First-principles data

## titanium monoaluminide in P4/mmm, L1₀, uniaxial compressive stress along [001], all other stress components zero
DFT (r2SCAN) results
[100] lateral strain at a longitudinal compressive strain of 0.8%: 0.3 %
[100] lateral strain at a longitudinal compressive strain of 2%: 0.7 %
[100] lateral strain at a longitudinal compressive strain of 4%: 1.4 %
[100] lateral strain at a longitudinal compressive strain of 6%: 2.2 %
[100] lateral strain at a longitudinal compressive strain of 8%: 3.1 %
[100] lateral strain at a longitudinal compressive strain of 10%: 4.0 %

## gallium(III) antimonide in F-43m, under uniaxial compression along [110], all other stress components relaxed
DFT (r2SCAN) results
[001] lateral strain at a longitudinal compressive strain of 12%: 4.8 %
[001] lateral strain at a longitudinal compressive strain of 14%: 5.7 %
[001] lateral strain at a longitudinal compressive strain of 14.6%: 5.5 %
[001] lateral strain at a longitudinal compressive strain of 16%: 5.3 %

## Co in P63/mmc, in tension along [2-1-13], other stresses relaxed
DFT (PBEsol) results
transverse strain ε_[01-10] under an applied tensile strain of 1%: -0.2 %
transverse strain ε_[01-10] under an applied tensile strain of 2.5%: -0.5 %
transverse strain ε_[01-10] under an applied tensile strain of 5%: -0.9 %
transverse strain ε_[01-10] under an applied tensile strain of 7.5%: -0.9 %

## NbN in Fm-3m, in tension along [210], other stresses relaxed
DFT (r2SCAN) results
remark: in r2SCAN the structure is unstable, or nearly so, even before it's strained
strain perpendicular to both the pulling direction and [001] at 1% axial extension: -0.6 %
strain perpendicular to both the pulling direction and [001] at 2.5% axial extension: -1.4 %
strain perpendicular to both the pulling direction and [001] at 3.8% axial extension: -2.0 %
strain perpendicular to both the pulling direction and [001] at 4.4% axial extension: -2.3 %
strain perpendicular to both the pulling direction and [001] at 5% axial extension: -2.7 %
strain perpendicular to both the pulling direction and [001] at 6.2% axial extension: -3.4 %

## wolfram in Im-3m, ordered alloy with Pd on 1 of 16 W sites, W15Pd cell in Pm-3m, no net charge, uniaxial-stress tension in [100], other stress components zero
DFT (r2SCAN) results
strain perpendicular to both the pulling direction and [010] at 1% axial extension: -0.3 %
strain perpendicular to both the pulling direction and [010] at 2.5% axial extension: -0.8 %
strain perpendicular to both the pulling direction and [010] at 5% axial extension: -1.5 %
strain perpendicular to both the pulling direction and [010] at 7.5% axial extension: -2.3 %
strain perpendicular to both the pulling direction and [010] at 10% axial extension: -3.1 %
strain perpendicular to both the pulling direction and [010] at 12.5% axial extension: -4.0 %

## beryllia in P6_3mc, wurtzite-type, stretched along [10-10] with transverse and shear stresses relaxed to zero
DFT (r2SCAN) results
strain perpendicular to both the pulling direction and [-12-10] at 1% axial extension: -0.1 %
strain perpendicular to both the pulling direction and [-12-10] at 2.5% axial extension: -0.4 %
strain perpendicular to both the pulling direction and [-12-10] at 5% axial extension: -0.8 %
strain perpendicular to both the pulling direction and [-12-10] at 7.5% axial extension: -1.2 %
strain perpendicular to both the pulling direction and [-12-10] at 10% axial extension: -1.6 %
strain perpendicular to both the pulling direction and [-12-10] at 12.5% axial extension: -1.9 %

## cuprous iodide in F-43m, under uniaxial tension along [111], all other stress components relaxed
DFT (r2SCAN) results
transverse strain ε_[1-10] under an applied tensile strain of 1%: -0.3 %
transverse strain ε_[1-10] under an applied tensile strain of 2.5%: -0.7 %
transverse strain ε_[1-10] under an applied tensile strain of 5%: -1.3 %
transverse strain ε_[1-10] under an applied tensile strain of 7.5%: -1.9 %
transverse strain ε_[1-10] under an applied tensile strain of 10%: -2.4 %
transverse strain ε_[1-10] under an applied tensile strain of 12.5%: -2.8 %

## scandium mononitride in Fm-3m, under uniaxial tension along [111], all other stress components relaxed
DFT (r2SCAN) results
remark: past the first instability in r2SCAN
strain perpendicular to both the pulling direction and [1-10] at 25% axial extension: -1.1 %
strain perpendicular to both the pulling direction and [1-10] at 27.5% axial extension: -0.8 %
strain perpendicular to both the pulling direction and [1-10] at 30% axial extension: -0.6 %
strain perpendicular to both the pulling direction and [1-10] at 32.5% axial extension: -0.4 %
strain perpendicular to both the pulling direction and [1-10] at 35% axial extension: -0.3 %
strain perpendicular to both the pulling direction and [1-10] at 37.5% axial extension: -0.2 %

## Cu in Fm-3m, ordered alloy with Au on 1 of 16 Cu sites, neutral Cu15Au cell of symmetry Im-3m, in tension along [110], other stresses relaxed
DFT (r2SCAN) results
transverse strain ε_[001] under an applied tensile strain of 10%: -9.9 %

## GaN in F-43m, in tension along [111], other stresses relaxed
DFT (r2SCAN) results
strain perpendicular to both the pulling direction and [1-10] at 13.6% axial extension: -1.2 %
strain perpendicular to both the pulling direction and [1-10] at 15% axial extension: -1.2 %
strain perpendicular to both the pulling direction and [1-10] at 17.5% axial extension: -0.9 %

## Ru in P63/mmc, ordered alloy with P on 1 of 16 Ru sites, neutral Ru15P cell of symmetry Pm, in tension along [0001], other stresses relaxed
DFT (r2SCAN) results
remark: run without spin, though a magnetic state lies lower at the highest stress; the cell distorts with no load, and only one orientation of that was followed
transverse strain ε_[2-1-10] under an applied tensile strain of 1%: -0.3 %
transverse strain ε_[2-1-10] under an applied tensile strain of 2.5%: -0.6 %
transverse strain ε_[2-1-10] under an applied tensile strain of 5%: -1.1 %
transverse strain ε_[2-1-10] under an applied tensile strain of 7.5%: -1.4 %
transverse strain ε_[2-1-10] under an applied tensile strain of 8.8%: -1.6 %
transverse strain ε_[2-1-10] under an applied tensile strain of 10%: -1.8 %

## zirconium(IV) sulfide in P-3m1, 1T polytype, uniaxial tension along [0001], all other stress components relaxed
r²SCAN+rVV10 results
strain perpendicular to both the pulling direction and [2-1-10] at 1% axial extension: 0.0 %
strain perpendicular to both the pulling direction and [2-1-10] at 2.5% axial extension: -0.1 %
strain perpendicular to both the pulling direction and [2-1-10] at 5% axial extension: -0.1 %
strain perpendicular to both the pulling direction and [2-1-10] at 7.5% axial extension: -0.2 %
strain perpendicular to both the pulling direction and [2-1-10] at 8.8% axial extension: -0.2 %
strain perpendicular to both the pulling direction and [2-1-10] at 10% axial extension: -0.2 %

## cadmium(II) sulfide in P6_3mc, wurtzite-type, stretched along [0001] with transverse and shear stresses relaxed to zero
DFT (r2SCAN) results
transverse strain ε_[2-1-10] under an applied tensile strain of 15%: -3.6 %
transverse strain ε_[2-1-10] under an applied tensile strain of 16.9%: -3.6 %
transverse strain ε_[2-1-10] under an applied tensile strain of 17.5%: -3.5 %
transverse strain ε_[2-1-10] under an applied tensile strain of 18.1%: -3.5 %
transverse strain ε_[2-1-10] under an applied tensile strain of 18.8%: -3.3 %
transverse strain ε_[2-1-10] under an applied tensile strain of 20%: -2.8 %

## aluminium arsenide in F-43m, under uniaxial compression along [111], all other stress components relaxed
DFT (r2SCAN) results
[1-10] lateral strain at a longitudinal compressive strain of 0.8%: 0.2 %
[1-10] lateral strain at a longitudinal compressive strain of 2%: 0.4 %
[1-10] lateral strain at a longitudinal compressive strain of 4%: 0.8 %
[1-10] lateral strain at a longitudinal compressive strain of 6%: 1.3 %
[1-10] lateral strain at a longitudinal compressive strain of 8%: 1.8 %
[1-10] lateral strain at a longitudinal compressive strain of 10%: 2.3 %

## zirconium monocarbide in Fm-3m, under uniaxial tension along [111], all other stress components relaxed
DFT (r2SCAN) results
remark: past the first instability in r2SCAN
strain perpendicular to both the pulling direction and [1-10] at 32.5% axial extension: -4.0 %
strain perpendicular to both the pulling direction and [1-10] at 35% axial extension: -4.4 %
strain perpendicular to both the pulling direction and [1-10] at 37.5% axial extension: -4.7 %
strain perpendicular to both the pulling direction and [1-10] at 40% axial extension: -5.4 %

## carborundum in F-43m, stretched along [100] with all other stress components relaxed to a constant 8 GPa hydrostatic pressure, stress and strain in excess of their hydrostatic values
DFT (r2SCAN) results
strain perpendicular to both the pulling direction and [010] at 1% axial extension: -0.3 %
strain perpendicular to both the pulling direction and [010] at 2.5% axial extension: -0.6 %
strain perpendicular to both the pulling direction and [010] at 5% axial extension: -1.2 %
strain perpendicular to both the pulling direction and [010] at 7.5% axial extension: -1.6 %
strain perpendicular to both the pulling direction and [010] at 10% axial extension: -2.0 %
strain perpendicular to both the pulling direction and [010] at 12.5% axial extension: -2.3 %

## beryllium in P6_3/mmc, under uniaxial tension along [2-1-10], all other stress components relaxed
DFT (r2SCAN) results
strain perpendicular to both the pulling direction and [0001] at 1% axial extension: -0.1 %
strain perpendicular to both the pulling direction and [0001] at 2.5% axial extension: -0.3 %
strain perpendicular to both the pulling direction and [0001] at 5% axial extension: -0.7 %
strain perpendicular to both the pulling direction and [0001] at 7.5% axial extension: -1.2 %
strain perpendicular to both the pulling direction and [0001] at 10% axial extension: -2.0 %
strain perpendicular to both the pulling direction and [0001] at 12.5% axial extension: -3.1 %

## platinum dialuminide in Fm-3m, fluorite, under uniaxial compressive stress in the [110] direction
DFT (r2SCAN) results
transverse strain perpendicular to the loading direction and to [001] at 0.8% compressive strain: 0.2 %
transverse strain perpendicular to the loading direction and to [001] at 2% compressive strain: 0.5 %
transverse strain perpendicular to the loading direction and to [001] at 4% compressive strain: 1.0 %
transverse strain perpendicular to the loading direction and to [001] at 5% compressive strain: 1.3 %

## germanium(IV) nitride in P6_3/m, β-Si3N4 structure, uniaxial tensile stress along [10-10]
DFT (r2SCAN) results
transverse strain ε_[0001] under an applied tensile strain of 15%: -1.0 %
transverse strain ε_[0001] under an applied tensile strain of 17.5%: -1.0 %
transverse strain ε_[0001] under an applied tensile strain of 20%: -1.0 %
transverse strain ε_[0001] under an applied tensile strain of 22.5%: -1.1 %

## Ni2Al3 in P-3m1, D513 structure, in tension along [2-1-10], other stresses relaxed
DFT (r2SCAN) results
transverse strain ε_[01-10] under an applied tensile strain of 15%: -2.6 %

## CuZn in Pm-3m, under uniaxial tension along [111], all other stress components relaxed
DFT (r2SCAN) results
strain perpendicular to both the pulling direction and [1-10] at 1% axial extension: -0.2 %
strain perpendicular to both the pulling direction and [1-10] at 2.5% axial extension: -0.5 %

## Ag3Sn in Pmmn, D0a, axes ordered b < c < a, [100] tension with all other stress components relaxed to zero
DFT (r2SCAN) results
strain perpendicular to both the pulling direction and [010] at 10% axial extension: -5.0 %
strain perpendicular to both the pulling direction and [010] at 12.5% axial extension: -7.0 %

## scandium trialuminide in Pm-3m, L1_2 structure, at 4 GPa hydrostatic pressure, uniaxial tension along [111], other stresses relaxed, stress and strain measured from the pressurized state
DFT (r2SCAN) results
remark: past the first instability in r2SCAN
transverse strain ε_[1-10] under an applied tensile strain of 17.5%: -1.6 %
transverse strain ε_[1-10] under an applied tensile strain of 20%: -1.7 %
transverse strain ε_[1-10] under an applied tensile strain of 22.5%: -1.8 %
transverse strain ε_[1-10] under an applied tensile strain of 25%: -2.0 %
transverse strain ε_[1-10] under an applied tensile strain of 27.5%: -2.0 %
transverse strain ε_[1-10] under an applied tensile strain of 30%: -2.0 %

## rhodium aluminide in Pm-3m, under uniaxial tension along [111], all other stress components relaxed
DFT (r2SCAN) results
remark: past the first instability in r2SCAN
strain perpendicular to both the pulling direction and [1-10] at 17.5% axial extension: -4.2 %
strain perpendicular to both the pulling direction and [1-10] at 20% axial extension: -4.8 %
strain perpendicular to both the pulling direction and [1-10] at 22.5% axial extension: -5.3 %
strain perpendicular to both the pulling direction and [1-10] at 25% axial extension: -5.8 %
strain perpendicular to both the pulling direction and [1-10] at 27.5% axial extension: -6.4 %
strain perpendicular to both the pulling direction and [1-10] at 30% axial extension: -6.9 %